DFT results

Ac4N2O3 (C2/m) by r2SCAN -> static ε_r 28.2
silicon dioxide (#72), -1.2% equibiaxial strain in (010) by r2SCAN -> static ε_r 4.4 [lab value: unstrained SiO2 (amorphous): static permittivity = 3.9 (298 K)]
ordered Rb₀.₅K₀.₅Br (#166) by r2SCAN -> static ε_r 4.8
RbK₂H₂F (#139), -0.75% equibiaxial strain in (001) by PBEsol -> static ε_r 7.6
Zn₆S₂Te₃Se (#1) by r2SCAN -> static ε_r 10.1
SrLa₂ZnO₅ (#140) by PBEsol -> static ε_r 64.4
Mg4CdSSe4 (Imm2) by PBEsol -> static ε_r 7.6
In₂SnTe₅ (#1) by PBEsol (remark: doubtful) -> static ε_r 26.8
TlHfS₂Cl (#11), -1.5% uniaxial deformation along [010] by r2SCAN -> static ε_r 22.4
RbK2NaBr4 (P2/m), +3% biaxial strain in the (001) plane, other dimensions held by PBEsol -> static ε_r 10.5
Na2BrCl (Cmmm) by r2SCAN -> static ε_r 3.6
La₃TaO₇ (#63), constrained to the Y₃TaO₇ lattice by PBEsol -> static ε_r 20.3
BaSrMgMoO₆ (#216) by PBEsol -> static ε_r 32.5
Ba₂OBrI (#12) by r²SCAN+D4 -> static ε_r 6.9
SnGeTiO₆ (#149) by PBEsol -> static ε_r 22.6
CaInAlSe₄ (#82) by PBEsol -> static ε_r 11.3